* fcc nickel, (0 0 1) surface plane, 3.5 Å film: vdW-DF-cx work function 5.17 eV [experiment: work function = 5.22 eV ((001) face)]
* Pt, (111) film, about 14 Å thick: WC work function 5.81 eV